NiAu₄Cu₅ [P4/mmm], (110)-oriented surface, 6.2 Å slab | optPBE-vdW | density of states N(E) averaged over approximately EF ± 0.2 eV: 0.516 states/eV per atom
Co₄CuSe₈ [F-43m], (001)-oriented surface, 4.9 Å slab | vdW-DF3-opt2 | WF: 5.11 eV
Y₂PtAs₂, (11-20)-oriented slab, ≈8-Å-thick layer with the outermost Pt substituted by Ni, indices in the ordered crystal's lattice basis | HSE | IP: 3.71 eV
Mg₂Sc₃Ni₂ [Cmmm], (110)-oriented surface, 10.8 Å slab | HSE (remark: doubtful) | WF: 3.61 eV
Zn2SeTe [P3m1], Sb substituting for Zn (next to 1 Se and 3 Te), 1 in 18 | r²SCAN | length of lattice vector a: 4.171 Å | c: 6.980 Å | mean dopant-site bond length (CN = 4): 2.909 Å | relative change in mean atomic volume: 2.516 %
Sc₈As₂SeS₅ [Immm] | r²SCAN | average bond length from S to its 6 closest atoms: 2.660 Å
MgZn₂N₂ [P-3m1], (11-20)-oriented surface, 6.6 Å slab | GGA-PBEsol | IP: 4.47 eV
Y₁₀Ga₃Sb₃ [P-62m], neutral Ga interstitial, supercell of 32 atoms | mBEEF | density of states N(E) averaged over approximately EF ± 0.4 eV: 0.707 states/eV per atom
Ga₈TeSe₃S₄ [P1] | r²SCAN+D3(BJ) | calculated widest band gap in the vicinity of the Fermi level: 1.628 eV | calculated energy separation between the highest filled and lowest empty states: 1.628 eV
B2 RhZn, (110)-oriented surface, 10.5 Å slab | r²SCAN | E_surf: 1.90 J/m^2
Ba₃As [R-3m], (11-20)-oriented surface, 4.6 Å slab | r²SCAN | E_surf: 0.41 J/m^2
HfNb2Mo [P4/mmm] | r²SCAN | density of states N(E) averaged over approximately EF ± 0.4 eV: 1.116 states/eV per atom
AgAuS2 [P-1], Cd substituting for Ag, 1 in 9 | HSE (remark: doubtful: a missing or small moment may come from starting with too little spin, or none) | calculated energy separation between the highest filled and lowest empty states: 0.000 eV
CaPd₂Sn [Pmmn], (100)-oriented surface, 11.4 Å slab | HSE | density of states N(E) averaged over approximately EF ± 0.2 eV: 0.372 states/eV per atom
1T-NbTe₂, Sn-for-Te substitution, dopant: Sn, 12.5% | MS2 | density of states N(E) averaged over approximately EF ± 0.4 eV: 0.639 states/eV per atom
CaLa₂Zn₃ [P4/mmm], Cd-for-Zn substitution (next to 4 Ca and 4 La), 1/12 substitution | r²SCAN+SOC (remark: doubtful: it includes the strain energy of another functional's geometry) | substitutional energy: -0.17 eV